{"compound": "In4CuLiAsPS4", "space_group": "Pmn2_1, #31", "method": "PBEsol", "mixing enthalpy with respect to Pmn21 LiCuIn4As2S4 and Pmn21 LiCuIn4P2S4 [meV per atom]": 1.911}